{"formula": "Ca2Rh3Al", "sg": "R-3m, no. 166", "case": "neutral Al-on-Ca antisite (Al(Ca)), pure-element reservoirs, 24-atom supercell", "xc": "rev-vdW-DF2", "remark": "doubtful: it includes the strain energy of another functional's geometry", "E_form [eV]": 0.4}
{"formula": "Hf4AlC2Te", "sg": "P-6m2, no. 187", "xc": "revTPSS", "DOS within ~0.4 eV of E_F [states/eV per atom]": 0.269}
{"formula": "FeTeSe", "sg": "P2/m, no. 10", "case": "neutral Se vacancy (V(Se)), 24-site supercell", "xc": "DFT-PBEsol", "remark": "doubtful: the cell isn't fully relaxed", "DOS within ~0.4 eV of E_F [states/eV per atom]": 0.672, "spin polarization near the Fermi level [%]": -8.82, "net spin magnetic moment per cell [μB]": 1.573, "largest on-site spin moment [μB]": 0.908}
{"formula": "AuCu7Sn8", "sg": "P2/m, no. 10", "case": "substitutional In on the Sn site (In(Sn)) (site 3 of 3), 1 of 16 replaced", "xc": "DFT-r2SCAN", "DOS within ~0.4 eV of E_F [states/eV per atom]": 0.309}